Relaxed structures from a DFT study of these cases:
- atomic H on the Al-terminated NiAl(100) surface; 1.5 H atoms/nm²
- subsurface interstitial H under the Al-terminated NiAl(100) surface; 1.5 H atoms/nm²
- inward diffusion of H at the Al-terminated NiAl(100) surface; 1.5 H atoms/nm²
- outward diffusion of H at the Al-terminated NiAl(100) surface; 1.5 H atoms/nm²
- the transition state for diffusion of H into the Al-terminated NiAl(100) surface; 1.5 H atoms/nm²

They can include metastable forms, forms that only their symmetry keeps from distorting, and reference structures, such as a clean host or a free molecule. Many lattices were held, and may come from another functional. Learned potentials proposed many of the starting structures, and made any amorphous part.

A slab (40 Al, 1 H and 32 Ni atoms), relaxed in rev-vdW-DF2 with the first 24 atoms held:
73
Lattice="8.1419 0 0 0 8.1419 0 0 0 25" pbc="T T F"
Al 2.035 0 5.5
Al 6.106 0 5.5
Al 0 2.035 5.5
Al 4.071 2.035 5.5
Al 2.035 4.071 5.5
Al 6.106 4.071 5.5
Al 0 6.106 5.5
Al 4.071 6.106 5.5
Ni 0 0 6.939
Ni 4.071 0 6.939
Ni 2.035 2.035 6.939
Ni 6.106 2.035 6.939
Ni 0 4.071 6.939
Ni 4.071 4.071 6.939
Ni 2.035 6.106 6.939
Ni 6.106 6.106 6.939
Al 2.035 0 8.379
Al 6.106 0 8.379
Al 0 2.035 8.379
Al 4.071 2.035 8.379
Al 2.035 4.071 8.379
Al 6.106 4.071 8.379
Al 0 6.106 8.379
Al 4.071 6.106 8.379
Ni 0.003 0 9.84
Ni 4.067 0 9.84
Ni 2.035 2.038 9.828
Ni 6.106 2.038 9.84
Ni 0.002 4.071 9.828
Ni 4.069 4.071 9.828
Ni 2.035 6.104 9.828
Ni 6.106 6.103 9.84
Al 2.035 0 11.258
Al 0.004 2.04 11.258
Al 4.066 2.04 11.258
Al 2.035 4.071 11.259
Al 6.106 4.071 11.258
Al 0.004 6.102 11.258
Al 4.066 6.102 11.258
Al 6.106 8.141 11.255
Ni 0.01 0 12.669
Ni 4.061 0 12.669
Ni 2.035 2.045 12.691
Ni 6.106 2.045 12.669
Ni 0.009 4.071 12.691
Ni 4.061 4.071 12.691
Ni 2.035 6.097 12.691
Ni 6.106 6.096 12.669
Al 2.035 0 14.137
Al 0.01 2.046 14.124
Al 4.06 2.046 14.124
Al 6.106 4.071 14.137
Al 0.011 6.096 14.124
Al 4.06 6.096 14.124
Al 6.106 8.141 14.094
Al 2.035 4.071 14.168
Ni 4.085 -0.001 15.559
Ni 8.127 0 15.56
Ni 6.106 2.02 15.559
Ni 6.107 6.12 15.56
Ni 2.035 2.069 15.696
Ni 0.034 4.071 15.696
Ni 4.037 4.07 15.696
Ni 2.036 6.072 15.695
Al 2.035 -0.001 16.961
Al 6.106 -0.001 16.969
Al 4.108 1.996 16.953
Al 8.103 1.997 16.953
Al 6.106 4.07 16.961
Al 4.109 6.145 16.953
Al 8.104 6.145 16.953
Al 2.035 4.07 17.185
H 2.033 4.069 18.792

A slab (40 Al, 1 H and 32 Ni atoms), relaxed in rev-vdW-DF2 with the first 24 atoms held:
73
Lattice="8.1419 0 0 0 8.1419 0 0 0 25" pbc="T T F"
Al 2.035 0 5.5
Al 6.106 0 5.5
Al 0 2.035 5.5
Al 4.071 2.035 5.5
Al 2.035 4.071 5.5
Al 6.106 4.071 5.5
Al 0 6.106 5.5
Al 4.071 6.106 5.5
Ni 0 0 6.939
Ni 4.071 0 6.939
Ni 2.035 2.035 6.939
Ni 6.106 2.035 6.939
Ni 0 4.071 6.939
Ni 4.071 4.071 6.939
Ni 2.035 6.106 6.939
Ni 6.106 6.106 6.939
Al 2.035 0 8.379
Al 6.106 0 8.379
Al 0 2.035 8.379
Al 4.071 2.035 8.379
Al 2.035 4.071 8.379
Al 6.106 4.071 8.379
Al 0 6.106 8.379
Al 4.071 6.106 8.379
Ni 0.002 0.004 9.83
Ni 4.07 0.001 9.837
Ni 2.036 2.035 9.837
Ni 6.105 2.031 9.831
Ni -0.001 4.072 9.839
Ni 4.067 4.069 9.831
Ni 2.04 6.108 9.831
Ni 6.108 6.105 9.839
Al 2.041 0.006 11.261
Al 0.002 2.041 11.257
Al 4.065 2.03 11.261
Al 2.03 4.069 11.257
Al 6.101 4.064 11.252
Al 0.006 6.112 11.252
Al 4.077 6.108 11.257
Al 6.105 8.135 11.257
Ni 0.002 0.009 12.665
Ni 2.028 2.044 12.709
Ni 6.105 2.025 12.665
Ni 4.062 4.069 12.665
Ni 8.129 4.083 12.677
Ni 2.045 6.108 12.664
Ni 6.12 6.093 12.677
Ni 4.079 8.134 12.708
Al 4.082 2.045 14.129
Al 8.103 2.035 14.134
Al 6.068 4.031 14.126
Al 2.035 4.111 14.134
Al 0.04 6.145 14.126
Al 4.072 6.068 14.133
Al 2.026 8.131 14.129
Al 6.146 8.14 14.133
Ni 2.015 2.058 15.501
Ni 8.094 4.118 15.528
Ni 6.153 6.058 15.527
Ni 4.094 8.12 15.502
Ni 0.055 0.045 15.735
Ni 6.055 1.989 15.734
Ni 4.026 4.018 15.732
Ni 2.081 6.161 15.735
Al 2.12 0.084 17.029
Al 3.989 1.954 17.028
Al 0.017 2.112 16.977
Al 1.959 4.057 16.977
Al 6.109 4.072 16.978
Al 4.149 6.12 16.977
Al 8.139 6.103 16.978
Al 6.093 8.063 16.977
H 3.056 1.019 18.278

A slab (40 Al, 1 H and 32 Ni atoms), relaxed in rev-vdW-DF2 with the first 24 atoms held:
73
Lattice="8.1419 0 0 0 8.1419 0 0 0 25" pbc="T T F"
Al 2.035 0 5.5
Al 6.106 0 5.5
Al 0 2.035 5.5
Al 4.071 2.035 5.5
Al 2.035 4.071 5.5
Al 6.106 4.071 5.5
Al 0 6.106 5.5
Al 4.071 6.106 5.5
Ni 0 0 6.939
Ni 4.071 0 6.939
Ni 2.035 2.035 6.939
Ni 6.106 2.035 6.939
Ni 0 4.071 6.939
Ni 4.071 4.071 6.939
Ni 2.035 6.106 6.939
Ni 6.106 6.106 6.939
Al 2.035 0 8.379
Al 6.106 0 8.379
Al 0 2.035 8.379
Al 4.071 2.035 8.379
Al 2.035 4.071 8.379
Al 6.106 4.071 8.379
Al 0 6.106 8.379
Al 4.071 6.106 8.379
Ni 4.074 0 9.84
Ni 8.139 0 9.84
Ni 2.036 2.038 9.84
Ni 6.107 2.037 9.827
Ni 4.073 4.071 9.827
Ni 8.14 4.071 9.827
Ni 2.035 6.104 9.841
Ni 6.106 6.104 9.827
Al 2.036 0 11.256
Al 6.107 0 11.258
Al 4.076 2.039 11.259
Al 8.138 2.039 11.258
Al 2.036 4.071 11.258
Al 6.106 4.07 11.258
Al 4.076 6.102 11.259
Al 8.137 6.102 11.259
Ni 4.083 0 12.671
Ni 8.131 0 12.671
Ni 2.036 2.047 12.671
Ni 6.107 2.045 12.691
Ni 4.081 4.07 12.69
Ni 8.132 4.07 12.69
Ni 2.036 6.095 12.671
Ni 6.107 6.095 12.691
Al 2.035 0.001 14.092
Al 6.108 -0.001 14.139
Al 4.083 2.048 14.126
Al 8.131 2.047 14.128
Al 2.036 4.069 14.139
Al 4.084 6.093 14.127
Al 8.13 6.094 14.126
Al 6.107 4.07 14.17
Ni 4.056 0 15.554
Ni 2.037 2.019 15.561
Ni 2.035 6.122 15.554
Ni 0.018 8.141 15.559
Ni 6.108 2.071 15.703
Ni 4.107 4.071 15.704
Ni 8.106 4.07 15.704
Ni 6.106 6.069 15.703
Al 0.04 1.994 16.955
Al 4.034 1.993 16.955
Al 2.036 4.072 16.96
Al 0.04 6.146 16.955
Al 4.03 6.148 16.956
Al 2.038 8.139 16.974
Al 6.106 8.141 16.959
Al 6.106 4.07 17.192
H 6.102 4.072 18.8

A slab (40 Al, 1 H and 32 Ni atoms), relaxed in rev-vdW-DF2 with the first 24 atoms held:
73
Lattice="8.1419 0 0 0 8.1419 0 0 0 25" pbc="T T F"
Al 2.035 0 5.5
Al 6.106 0 5.5
Al 0 2.035 5.5
Al 4.071 2.035 5.5
Al 2.035 4.071 5.5
Al 6.106 4.071 5.5
Al 0 6.106 5.5
Al 4.071 6.106 5.5
Ni 0 0 6.939
Ni 4.071 0 6.939
Ni 2.035 2.035 6.939
Ni 6.106 2.035 6.939
Ni 0 4.071 6.939
Ni 4.071 4.071 6.939
Ni 2.035 6.106 6.939
Ni 6.106 6.106 6.939
Al 2.035 0 8.379
Al 6.106 0 8.379
Al 0 2.035 8.379
Al 4.071 2.035 8.379
Al 2.035 4.071 8.379
Al 6.106 4.071 8.379
Al 0 6.106 8.379
Al 4.071 6.106 8.379
Ni 4.077 0.006 9.833
Ni 2.041 2.031 9.837
Ni 6.112 2.041 9.832
Ni 4.066 4.075 9.837
Ni 8.136 4.065 9.832
Ni 2.029 6.1 9.834
Ni 6.102 6.112 9.837
Ni 0.004 8.137 9.837
Al 6.116 0.012 11.256
Al 0.011 2.024 11.255
Al 4.083 2.045 11.256
Al 2.024 4.06 11.255
Al 6.095 4.082 11.256
Al 4.06 6.118 11.254
Al 8.131 6.094 11.256
Al 2.046 8.131 11.254
Ni 4.095 0.024 12.678
Ni 2.057 2.012 12.676
Ni 6.133 2.062 12.678
Ni 8.115 4.043 12.677
Ni 4.049 4.093 12.676
Ni 2.011 6.082 12.677
Ni 6.083 6.128 12.676
Ni 0.022 8.12 12.677
Al 6.14 0.045 14.122
Al 0.031 2.004 14.136
Al 4.116 2.069 14.122
Al 1.989 4.036 14.121
Al 6.076 4.102 14.136
Al 4.035 6.142 14.12
Al 8.108 6.059 14.121
Al 2.071 8.106 14.12
Ni 4.163 0.092 15.614
Ni 2.107 1.964 15.565
Ni 3.998 4.142 15.563
Ni 1.942 6.013 15.613
Ni 6.036 6.178 15.564
Ni 0.07 8.067 15.562
Ni 6.181 2.11 15.685
Ni 8.066 3.993 15.686
H 7.124 3.051 16.674
Al 6.178 0.036 16.985
Al 4.108 2.108 16.985
Al 1.997 3.998 16.985
Al 8.069 6.067 16.985
Al 3.986 6.189 16.969
Al 2.118 8.056 16.969
Al 0.239 1.791 17.133
Al 5.865 4.311 17.133

A slab (40 Al, 1 H and 32 Ni atoms), relaxed in rev-vdW-DF2 with the first 24 atoms held:
73
Lattice="8.1419 0 0 0 8.1419 0 0 0 25" pbc="T T F"
Al 2.035 0 5.5
Al 6.106 0 5.5
Al 0 2.035 5.5
Al 4.071 2.035 5.5
Al 2.035 4.071 5.5
Al 6.106 4.071 5.5
Al 0 6.106 5.5
Al 4.071 6.106 5.5
Ni 0 0 6.939
Ni 4.071 0 6.939
Ni 2.035 2.035 6.939
Ni 6.106 2.035 6.939
Ni 0 4.071 6.939
Ni 4.071 4.071 6.939
Ni 2.035 6.106 6.939
Ni 6.106 6.106 6.939
Al 2.035 0 8.379
Al 6.106 0 8.379
Al 0 2.035 8.379
Al 4.071 2.035 8.379
Al 2.035 4.071 8.379
Al 6.106 4.071 8.379
Al 0 6.106 8.379
Al 4.071 6.106 8.379
Ni 4.074 0 9.835
Ni 2.036 2.039 9.835
Ni 6.106 2.035 9.835
Ni -0.001 4.068 9.835
Ni 4.071 4.071 9.835
Ni 2.033 6.109 9.832
Ni 6.102 6.106 9.835
Ni 0.001 8.141 9.832
Al 2.038 0.005 11.252
Al 6.112 0.003 11.255
Al 4.076 2.041 11.253
Al 8.139 2.03 11.255
Al 2.037 4.078 11.255
Al 6.101 4.066 11.253
Al 4.064 6.105 11.255
Al 8.137 6.104 11.252
Ni 4.078 0.003 12.667
Ni 2.038 2.044 12.666
Ni 6.109 2.033 12.699
Ni 4.067 4.075 12.698
Ni 8.139 4.064 12.667
Ni 2.024 6.117 12.671
Ni 6.097 6.104 12.666
Ni 0.009 8.133 12.671
Al 2.05 0.017 14.128
Al 0.041 2.019 14.125
Al 4.066 2.032 14.106
Al 1.994 4.09 14.125
Al 6.109 4.076 14.106
Al 4.051 6.148 14.125
Al 8.124 6.093 14.128
Al 6.123 8.102 14.125
Ni 4.114 0.082 15.628
Ni 6.245 1.898 15.61
Ni 2.117 2.081 15.63
H 5.088 3.054 15.612
Ni 8.059 4.029 15.629
Ni 3.931 4.21 15.615
Ni 6.059 6.026 15.629
Ni 1.988 6.152 15.621
Ni 0.044 8.099 15.619
Al 2.066 0.034 16.99
Al 0.071 2 17.003
Al 1.961 4.109 17.003
Al 8.106 6.077 16.99
Al 4.033 6.18 17.003
Al 6.143 8.072 17.002
Al 4.108 2.071 17.094
Al 6.069 4.035 17.093

A slab (40 Al, 1 H and 32 Ni atoms), relaxed in rev-vdW-DF2 with the first 24 atoms held:
73
Lattice="8.1419 0 0 0 8.1419 0 0 0 25" pbc="T T F"
Al 2.035 0 5.5
Al 6.106 0 5.5
Al 0 2.035 5.5
Al 4.071 2.035 5.5
Al 2.035 4.071 5.5
Al 6.106 4.071 5.5
Al 0 6.106 5.5
Al 4.071 6.106 5.5
Ni 0 0 6.939
Ni 4.071 0 6.939
Ni 2.035 2.035 6.939
Ni 6.106 2.035 6.939
Ni 0 4.071 6.939
Ni 4.071 4.071 6.939
Ni 2.035 6.106 6.939
Ni 6.106 6.106 6.939
Al 2.035 0 8.379
Al 6.106 0 8.379
Al 0 2.035 8.379
Al 4.071 2.035 8.379
Al 2.035 4.071 8.379
Al 6.106 4.071 8.379
Al 0 6.106 8.379
Al 4.071 6.106 8.379
Ni 0 0 9.833
Ni 4.071 0 9.836
Ni 2.039 2.032 9.839
Ni 6.102 2.032 9.839
Ni 0 4.071 9.832
Ni 4.071 4.071 9.833
Ni 2.039 6.11 9.839
Ni 6.103 6.11 9.839
Al 2.038 0 11.263
Al 6.104 0 11.263
Al -0.001 2.028 11.251
Al 4.07 2.033 11.263
Al 2.043 4.071 11.25
Al 6.098 4.071 11.251
Al 0 6.114 11.251
Al 4.071 6.109 11.263
Ni 0 4.07 12.617
Ni 0 0 12.669
Ni 4.07 0 12.682
Ni 2.027 2.043 12.696
Ni 6.113 2.042 12.696
Ni 4.071 4.071 12.669
Ni 2.028 6.099 12.696
Ni 6.113 6.099 12.696
Al 2.042 0 14.139
Al 4.069 2.028 14.139
Al 8.141 2 14.146
Al 2.069 4.071 14.145
Al 6.071 4.07 14.147
Al 0 6.14 14.146
Al 4.071 6.113 14.139
Al 6.099 8.141 14.139
H 8.14 4.069 14.231
Ni 2.03 2.04 15.623
Ni 6.108 2.037 15.622
Ni 4.068 4.07 15.619
Ni 2.032 6.103 15.622
Ni 6.11 6.101 15.623
Ni 0.001 8.141 15.62
Ni 4.072 8.141 15.63
Ni 8.137 4.07 15.903
Al 2.046 0 17.003
Al 4.069 2.025 17.002
Al 8.14 1.972 17.025
Al 2.093 4.071 17.025
Al 6.041 4.069 17.028
Al 4.07 6.115 17.003
Al 0 6.167 17.027
Al 6.097 8.139 17.002

A slab (40 Al, 1 H and 32 Ni atoms), relaxed in rev-vdW-DF2 with the first 24 atoms held:
73
Lattice="8.1419 0 0 0 8.1419 0 0 0 25" pbc="T T F"
Al 2.035 0 5.5
Al 6.106 0 5.5
Al 0 2.035 5.5
Al 4.071 2.035 5.5
Al 2.035 4.071 5.5
Al 6.106 4.071 5.5
Al 0 6.106 5.5
Al 4.071 6.106 5.5
Ni 0 0 6.939
Ni 4.071 0 6.939
Ni 2.035 2.035 6.939
Ni 6.106 2.035 6.939
Ni 0 4.071 6.939
Ni 4.071 4.071 6.939
Ni 2.035 6.106 6.939
Ni 6.106 6.106 6.939
Al 2.035 0 8.379
Al 6.106 0 8.379
Al 0 2.035 8.379
Al 4.071 2.035 8.379
Al 2.035 4.071 8.379
Al 6.106 4.071 8.379
Al 0 6.106 8.379
Al 4.071 6.106 8.379
Ni 2.034 2.034 9.827
Ni 0.002 4.072 9.827
Ni 2.034 6.108 9.833
Ni 6.107 6.108 9.827
Ni 0.001 8.14 9.833
Ni 4.07 8.14 9.827
Ni 6.106 2.036 9.853
Ni 4.072 4.07 9.853
Al 4.059 2.023 11.238
Al 6.119 4.083 11.238
Al 2.037 0.002 11.263
Al 0.026 2.032 11.252
Al 2.01 4.075 11.252
Al 4.067 6.132 11.252
Al 8.14 6.105 11.263
Al 6.11 8.116 11.252
Ni 4.077 0.021 12.689
Ni 6.213 1.928 12.694
Ni 2.058 2.041 12.689
H 5.088 3.052 12.732
Ni 8.12 4.065 12.689
Ni 3.964 4.177 12.693
Ni 2.02 6.122 12.69
Ni 6.1 6.084 12.689
Ni 0.015 8.126 12.691
Al 2.038 0.002 14.151
Al 0.032 2.034 14.158
Al 4.041 2.006 14.175
Al 2.005 4.071 14.158
Al 6.135 4.1 14.175
Al 4.071 6.137 14.158
Al 8.14 6.104 14.151
Al 6.108 8.109 14.158
Ni 8.14 0.003 15.639
Ni 6.1 2.041 15.586
Ni 4.077 4.064 15.587
Ni 2.039 6.103 15.639
Ni 2.029 2.033 15.684
Ni 0.007 4.074 15.683
Ni 6.11 6.112 15.683
Ni 4.069 8.134 15.683
Al 6.113 0.022 17.01
Al 8.119 2.029 17.01
Al 4.09 2.053 17.011
Al 2.058 4.077 17.011
Al 6.089 4.051 17.011
Al 0.01 6.115 17.006
Al 4.066 6.083 17.011
Al 2.028 8.133 17.006

A slab (40 Al, 1 H and 32 Ni atoms), relaxed in rev-vdW-DF2 with the first 24 atoms held:
73
Lattice="8.1419 0 0 0 8.1419 0 0 0 25" pbc="T T F"
Al 2.035 0 5.5
Al 6.106 0 5.5
Al 0 2.035 5.5
Al 4.071 2.035 5.5
Al 2.035 4.071 5.5
Al 6.106 4.071 5.5
Al 0 6.106 5.5
Al 4.071 6.106 5.5
Ni 0 0 6.939
Ni 4.071 0 6.939
Ni 2.035 2.035 6.939
Ni 6.106 2.035 6.939
Ni 0 4.071 6.939
Ni 4.071 4.071 6.939
Ni 2.035 6.106 6.939
Ni 6.106 6.106 6.939
Al 2.035 0 8.379
Al 6.106 0 8.379
Al 0 2.035 8.379
Al 4.071 2.035 8.379
Al 2.035 4.071 8.379
Al 6.106 4.071 8.379
Al 0 6.106 8.379
Al 4.071 6.106 8.379
Ni 8.138 0.001 9.834
Ni 2.035 2.04 9.834
Ni 6.107 2.036 9.838
Ni 0 4.071 9.838
Ni 4.072 4.067 9.834
Ni 2.037 6.109 9.832
Ni 6.111 6.106 9.834
Ni 4.07 8.141 9.832
Al 2.033 0.005 11.25
Al 6.1 0.003 11.256
Al 4.074 2.03 11.256
Al 8.136 2.042 11.255
Al 2.034 4.079 11.256
Al 6.113 4.065 11.255
Al 0.008 6.105 11.256
Al 4.076 6.104 11.25
Ni 8.136 0.005 12.664
Ni 2.032 2.044 12.663
Ni 6.102 2.031 12.706
Ni 0.005 4.077 12.706
Ni 4.076 4.065 12.663
Ni 2.049 6.12 12.673
Ni 6.115 6.103 12.663
Ni 4.06 8.131 12.673
Al 2.016 0.023 14.129
Al 0.008 2.03 14.113
Al 4.022 2.023 14.122
Al 2.086 4.087 14.123
Al 6.1 4.079 14.113
Al 4.094 6.087 14.129
Al 0.015 6.157 14.123
Al 6.094 8.093 14.123
Ni 5.969 1.899 15.575
H 7.125 3.054 15.641
Ni 0.138 4.21 15.573
Ni 2.082 6.153 15.6
Ni 4.027 8.098 15.602
Ni 8.097 0.088 15.656
Ni 1.949 2.084 15.656
Ni 4.159 4.025 15.656
Ni 6.155 6.02 15.656
Al 2.01 0.029 16.99
Al 4.011 1.992 17
Al 2.096 4.117 16.999
Al 4.098 6.081 16.99
Al 0.047 6.168 17
Al 6.063 8.082 17
Al 8.096 2.084 17.121
Al 6.154 4.026 17.121

A slab (40 Al, 1 H and 32 Ni atoms), relaxed in rev-vdW-DF2 with the first 24 atoms held:
73
Lattice="8.1419 0 0 0 8.1419 0 0 0 25" pbc="T T F"
Al 2.035 0 5.5
Al 6.106 0 5.5
Al 0 2.035 5.5
Al 4.071 2.035 5.5
Al 2.035 4.071 5.5
Al 6.106 4.071 5.5
Al 0 6.106 5.5
Al 4.071 6.106 5.5
Ni 0 0 6.939
Ni 4.071 0 6.939
Ni 2.035 2.035 6.939
Ni 6.106 2.035 6.939
Ni 0 4.071 6.939
Ni 4.071 4.071 6.939
Ni 2.035 6.106 6.939
Ni 6.106 6.106 6.939
Al 2.035 0 8.379
Al 6.106 0 8.379
Al 0 2.035 8.379
Al 4.071 2.035 8.379
Al 2.035 4.071 8.379
Al 6.106 4.071 8.379
Al 0 6.106 8.379
Al 4.071 6.106 8.379
Ni 4.078 0.007 9.831
Ni 2.041 2.031 9.836
Ni 6.114 2.043 9.836
Ni 4.065 4.075 9.836
Ni 8.135 4.064 9.836
Ni 2.028 6.099 9.831
Ni 6.102 6.112 9.836
Ni 0.004 8.136 9.836
Al 6.117 0.014 11.255
Al 0.012 2.023 11.258
Al 4.086 2.046 11.255
Al 2.021 4.06 11.256
Al 6.094 4.083 11.258
Al 4.058 6.119 11.25
Al 8.131 6.091 11.256
Al 2.048 8.129 11.251
Ni 4.094 0.023 12.677
Ni 2.063 2.007 12.673
Ni 6.134 2.063 12.689
Ni 8.114 4.043 12.689
Ni 4.043 4.1 12.673
Ni 2.012 6.083 12.677
Ni 6.078 6.134 12.673
Ni 0.029 8.114 12.673
Al 6.145 0.033 14.119
Al 0.048 1.987 14.128
Al 4.105 2.073 14.119
Al 2.001 4.034 14.119
Al 6.058 4.118 14.128
Al 4.035 6.143 14.125
Al 8.105 6.072 14.119
Al 2.073 8.106 14.125
Ni 4.171 0.099 15.614
Ni 2.107 1.962 15.589
Ni 6.174 2.102 15.603
Ni 8.074 4.003 15.603
Ni 3.999 4.145 15.588
Ni 1.936 6.007 15.614
Ni 6.033 6.177 15.589
Ni 0.075 8.07 15.589
H 7.124 3.052 16.557
Al 6.183 0.06 16.987
Al 4.132 2.111 16.987
Al 1.976 3.995 16.988
Al 8.066 6.045 16.987
Al 3.986 6.191 16.964
Al 2.121 8.057 16.964
Al 0.219 1.818 17.153
Al 5.888 4.288 17.153

A slab (40 Al, 1 H and 32 Ni atoms), relaxed in rev-vdW-DF2 with the first 24 atoms held:
73
Lattice="8.1419 0 0 0 8.1419 0 0 0 25" pbc="T T F"
Al 2.035 0 5.5
Al 6.106 0 5.5
Al 0 2.035 5.5
Al 4.071 2.035 5.5
Al 2.035 4.071 5.5
Al 6.106 4.071 5.5
Al 0 6.106 5.5
Al 4.071 6.106 5.5
Ni 0 0 6.939
Ni 4.071 0 6.939
Ni 2.035 2.035 6.939
Ni 6.106 2.035 6.939
Ni 0 4.071 6.939
Ni 4.071 4.071 6.939
Ni 2.035 6.106 6.939
Ni 6.106 6.106 6.939
Al 2.035 0 8.379
Al 6.106 0 8.379
Al 0 2.035 8.379
Al 4.071 2.035 8.379
Al 2.035 4.071 8.379
Al 6.106 4.071 8.379
Al 0 6.106 8.379
Al 4.071 6.106 8.379
Ni -0.001 0 9.832
Ni 4.069 0.001 9.836
Ni 2.044 2.027 9.838
Ni 6.104 2.032 9.836
Ni 0.002 4.069 9.831
Ni 4.071 4.072 9.832
Ni 2.039 6.109 9.836
Ni 6.099 6.114 9.835
Al 0.004 2.026 11.246
Al 2.046 4.066 11.246
Al 6.102 4.075 11.242
Al 8.137 6.112 11.242
Al 6.101 0.004 11.26
Al 4.076 2.035 11.262
Al 4.068 6.111 11.26
Al 2.036 8.137 11.262
Ni 0.005 4.067 12.608
Ni 4.067 0.003 12.678
Ni 2.032 2.039 12.695
Ni 6.123 2.051 12.691
Ni 4.077 4.075 12.664
Ni 2.019 6.09 12.691
Ni 6.107 6.105 12.694
Ni 8.136 8.137 12.663
Al 6.092 0.017 14.125
Al 0.014 1.991 14.143
Al 4.084 2.04 14.128
Al 2.08 4.058 14.143
Al 6.092 4.077 14.126
Al 4.054 6.12 14.125
Al 8.136 6.123 14.125
Al 2.029 8.129 14.129
H 0.008 4.065 14.218
Ni 4.046 0.023 15.609
Ni 2.062 2.011 15.605
Ni 6.143 2.056 15.62
Ni 4.113 4.103 15.604
Ni 2.014 6.072 15.619
Ni 6.072 6.14 15.585
Ni 8.109 8.099 15.604
Ni 0.08 3.991 15.9
Al 6.075 0.012 16.998
Al 0.031 1.916 17.044
Al 4.1 2.044 16.98
Al 2.155 4.043 17.044
Al 6.098 4.103 16.978
Al 4.058 6.137 16.998
Al 8.109 6.115 16.976
Al 2.026 8.114 16.981

A slab (40 Al, 1 H and 32 Ni atoms), relaxed in rev-vdW-DF2 with the first 24 atoms held:
73
Lattice="8.1419 0 0 0 8.1419 0 0 0 25" pbc="T T F"
Al 2.035 0 5.5
Al 6.106 0 5.5
Al 0 2.035 5.5
Al 4.071 2.035 5.5
Al 2.035 4.071 5.5
Al 6.106 4.071 5.5
Al 0 6.106 5.5
Al 4.071 6.106 5.5
Ni 0 0 6.939
Ni 4.071 0 6.939
Ni 2.035 2.035 6.939
Ni 6.106 2.035 6.939
Ni 0 4.071 6.939
Ni 4.071 4.071 6.939
Ni 2.035 6.106 6.939
Ni 6.106 6.106 6.939
Al 2.035 0 8.379
Al 6.106 0 8.379
Al 0 2.035 8.379
Al 4.071 2.035 8.379
Al 2.035 4.071 8.379
Al 6.106 4.071 8.379
Al 0 6.106 8.379
Al 4.071 6.106 8.379
Ni 4.069 0.002 9.833
Ni 8.139 0 9.836
Ni 2.038 2.033 9.831
Ni 6.109 2.034 9.835
Ni 0 4.071 9.832
Ni 4.071 4.074 9.836
Ni 2.036 6.104 9.835
Ni 6.106 6.107 9.838
Al 0.007 2.038 11.254
Al 4.074 2.038 11.253
Al 2.033 4.064 11.254
Al 6.111 4.076 11.25
Al 4.074 6.11 11.256
Al 8.137 6.102 11.251
Al 2.033 8.139 11.253
Al 6.102 8.138 11.256
Ni 4.061 0.009 12.67
Ni 8.139 0.001 12.67
Ni 2.043 2.028 12.674
Ni 6.116 2.038 12.663
Ni 0.003 4.068 12.69
Ni 4.07 4.074 12.67
Ni 2.033 6.097 12.663
Ni 6.106 6.106 12.696
Al 6.09 0.044 14.117
Al 0.02 2.007 14.131
Al 4.086 2.046 14.13
Al 2.064 4.052 14.131
Al 6.111 4.058 14.102
Al 0.013 6.102 14.102
Al 4.026 6.123 14.117
Al 2.024 8.128 14.13
Ni 4.033 0.037 15.622
Ni 2.084 1.988 15.631
Ni 6.152 2.106 15.64
Ni 4.154 4.113 15.601
H 7.13 5.082 15.596
Ni 1.964 6.062 15.641
Ni 5.976 6.235 15.577
Ni 8.099 8.059 15.6
Ni 0.144 3.927 15.676
Al 6.077 0.05 16.997
Al 0.039 1.938 17.01
Al 4.109 2.062 16.991
Al 2.134 4.033 17.01
Al 4.019 6.137 16.996
Al 2.007 8.105 16.991
Al 6.134 4.109 17.082
Al 8.102 6.078 17.082
